First-principles data

Formula  Symmetry  System  experiment  Functional  Remark  Result
Li1 N1 O1 Zr1  Pmmn  -  -  DFT (r2SCAN)  -  computed band gap 2.1 eV
In1 Lu2 O6 Sn3  C2/m  -1% equibiaxial strain in (010)  -  DFT (PBEsol)  without LO-TO splitting  highest zone-center phonon 560 cm-1
VTe2  P-6m2  on the lattice of MoTe2  -  TASK  -  largest spin moment on one atom 1.487 μB
Cu2SiTe3  Cm  -  -  DFT (r2SCAN)  -  volume 26 Å³/atom
keutschite (AgCu₂AsS₄)  -  -  -  HISS  -  computed band gap 2.2 eV
Pb4 Sn1 Te5  Immm  -  Pb0.8Sn0.2Te (alloy, Fm-3m): band gap 0.21 eV (300 K, p-type, electrolyte contact, near-surface region, capacitance-voltage extrapolation)  DFT (PBEsol)  -  computed smallest direct gap 0.404 eV
Bi1 Mo1 Sb1  I4/mmm  at p = 4 GPa  -  rVV10  -  lattice constant a 3.248 Å; lattice constant c 28.09 Å; density 9.560 g/cm³; mean distance to the nearest neighbour 2.899 Å; shortest distance from Bi to its first shell of neighbours 3.082 Å; longest distance from Bi to its first shell of neighbours 3.248 Å
KGeSb  P63mc  -  -  DFT (r2SCAN)  -  electron effective mass 0.08 m_e